DFT (r2SCAN) run on Al2Pt (space group Fm-3m, cubic), fluorite-type structure, under a constant hydrostatic pressure of 4 GPa, in tension along [100], other stresses relaxed, stress and strain counted from the hydrostatic state (remark: past the first instability in r2SCAN) finished: interatomic distance for the most elongated Al–Al neighbor pair under 25% tensile strain = 3.655 angstrom, interatomic distance for the most elongated Al–Al neighbor pair under 27.5% tensile strain = 3.728 angstrom, interatomic distance for the most elongated Al–Al neighbor pair under 30% tensile strain = 3.801 angstrom, interatomic distance for the most elongated Al–Al neighbor pair under 32.5% tensile strain = 3.874 angstrom, interatomic distance for the most elongated Al–Al neighbor pair under 35% tensile strain = 3.947 angstrom, interatomic distance for the most elongated Al–Al neighbor pair under 37.5% tensile strain = 4.020 angstrom
DFT (r2SCAN) run on Al3Sc (space group Pm-3m), L12 structure, under a constant hydrostatic pressure of 8 GPa, in tension along [111], other stresses relaxed, stress and strain counted from the hydrostatic state finished: interatomic distance for the most elongated Al–Al neighbor pair under 0% tensile strain = 2.817 angstrom, interatomic distance for the most elongated Al–Al neighbor pair under 1% tensile strain = 2.835 angstrom, interatomic distance for the most elongated Al–Al neighbor pair under 2.5% tensile strain = 2.861 angstrom, interatomic distance for the most elongated Al–Al neighbor pair under 5% tensile strain = 2.906 angstrom, interatomic distance for the most elongated Al–Al neighbor pair under 7.5% tensile strain = 2.951 angstrom, interatomic distance for the most elongated Al–Al neighbor pair under 10% tensile strain = 2.997 angstrom